Computed values

According to vdW-DF3-opt2, the (001) face of yttrium(III) telluride (space group Fddd) (film thickness 19.3 Å) has an ionization potential of 5.10 eV.
At the TASK level, a two-dimensional crystal of molybdenum ditelluride (space group P-6m2) (thickness of 3 layers) shows an ionization potential of 4.80 eV. Experiment gives MoTe2 (P63/mmc) an ionisation energy of 4.9 eV ((0001) face, photoemission).
At the HSE06 level, the (100) surface of SrAu2SnS4 (space group I222) (12.9 Å film) shows an ionization potential of 6.22 eV.
At the LDA level, the (010) face of BiSc2SbO8 (space group Cmmm) (film thickness 10.4 Å) shows an ionization potential of 7.52 eV.
At the sX-LDA level, a film with its surfaces parallel to the (100) planes of TlHF2 (thickness: approx. 9 Å, indexing: ordered cell) shows an ionization potential of 7.59 eV.
According to r²SCAN, the (100) face of ordered Cd0.4Zn0.6S (space group C2) (film thickness 8.8 Å) has an ionization potential of 5.82 eV.
According to r2SCAN+rVV10, the (10-10) face of wurtzite lithium bromide (space group P63mc) (film thickness 10.7 Å) has an ionization potential of 7.42 eV.
At the vdW-DF-cx level, a two-dimensional crystal of lead cadmium iodide (PbCdI4) (space group C2/m) (thickness of 2 layers) shows an ionization potential of 6.11 eV.
At the PBEsol level, the (10-11) face of calcium titanate (space group R-3) (film thickness 13.1 Å) shows an ionization potential of 5.13 eV.
According to rVV10, a two-dimensional crystal of aluminum chloride (space group R-3) (1L) has an ionization potential of 8.02 eV.
According to PBEsol, a sheet of HgI2 has an ionization potential of 6.37 eV.
At the rev-vdW-DF2 level, a sheet of MgGeO3 (space group P21/m) (2 layers) shows an ionization potential of 8.16 eV.
At the HSE06 level, the (10-10) face of cesium calcium iodide (space group R-3c) (film thickness 7.5 Å) shows an ionization potential of 6.50 eV.
At the HSEsol level, the (11-20) face of ordered PbSe0.5Te0.5 (space group R3m) (film thickness 8.7 Å) shows an ionization potential of 5.14 eV.
According to PBEsol, the (010) surface of Mg2Zn3S4Se (space group Imm2) (7.8 Å film) has an ionization potential of 5.99 eV.
According to TASK, the (010) face of barium gallium tin antimonide (BaGaSnSb3) (space group P21/m) (film thickness 4.5 Å) has an ionization potential of 3.66 eV.